DFT results

Within rev-vdW-DF2, the reaction Ir(CH2CH)(C2H4)(acac)* → Ir(C2H4)(acac)* + CH2CH* on Ir(100) (acac: acetylacetonate) (remark: this method missed its lab check) is found to have an activation barrier from the adsorbed reactant of 0.84 eV.

the reaction Ru(EtCp)(dmpd)* → Ru(CH3C(CH)CHC(CH2)CH3)(EtCp)* + H* on Ru(10-15) precovered with 5.9 O per nm² (1.69 nm² cell, dmpd: 2,4-dimethylpentadienyl) was studied in RPBE//rev-vdW-DF2 (remark: the layer rearranges into a higher form than its reference, and a lower one may exist; the search may have missed a lower arrangement of the layer), where its activation barrier from the adsorbed reactant equals 0.51 eV, its energy of the transition state relative to the gas-phase reactant equals 0.15 eV and its energy of the transition state less that on the clean surface, both relative to the gas equals 1.32 eV.